Crystal, Theory, Remark, Result
AlGaAs2/a-Hf0.8Pr0.2O1.63N0.18 interface, r2SCAN with hybrid band edges, a learned potential made the glass; this method failed its lab check; 4f levels left out, conduction band discontinuity (barrier for electrons) 1.237 eV; valence band discontinuity (barrier for holes) 2.22 eV
interface between CuAu(101) and rutile-type SnO2(101), r2SCAN+rVV10 with HSE06 band edges, -, barrier height Φ_Bn 0.03 eV
GaAs(110) covered by V3Ge, r2SCAN with HSE06 band edges, this method failed its lab check, barrier height Φ_Bn 0.52 eV; barrier height Φ_Bp 0.71 eV
TaMoN(001) (P4/nmm)/Sr3GeO(010) (Pnma), r2SCAN+rVV10 with HSE06 band edges, this method failed a lab check: a barrier's change between two metals on one substrate, barrier height Φ_Bn 0.65 eV; barrier height Φ_Bp 0.01 eV
InAs(110) covered by Lu5Si3, r2SCAN with HSE06 band edges, this method failed its lab check, barrier height Φ_Bn -0.58 eV; barrier height Φ_Bp 0.83 eV
GaN(10-10) covered by CuTe, r2SCAN with HSE06 band edges, this method failed its lab check, barrier height Φ_Bn 1.17 eV; barrier height Φ_Bp 1.98 eV
RuO2(100) (P42/mnm)/Ag2SeO4(111) (Fddd), r2SCAN+rVV10 with HSE06 band edges, this method failed a lab check: a barrier's change between two metals on one substrate, barrier height Φ_Bn 0.92 eV; barrier height Φ_Bp 1.11 eV
β-Ga2O3(100) covered by YAs, r2SCAN with HSE06 band edges, this method failed its lab check, barrier height Φ_Bn 1.87 eV; barrier height Φ_Bp 2.31 eV